Compound  Space group  System  Functional  ΔE_sub [eV]
hexagonal TaN  P-62m  Ce substitutional on Ta (Ce_Ta) (3-fold site), 1-in-18 replacement  r²SCAN  1.2